| crystal | case | method | shortest bond length from Ru to ammonia [Å] | longest bond length from Ru to ammonia [Å] | bond length from Ru to water [Å] |
|---|---|---|---|---|---|
| [Ru(NH3)6(H2O)]4+ (solvent: water) | capped trigonal prismatic, singlet | B3LYP-D4/C-PCM with no outer waters | 2.108 | 2.136 | 2.085 |